First-principles data

formula	space group	theory	volume [Å3/atom]
half-Heusler LiCdAs	F4̄3m, No. 216	DFT-LDA	19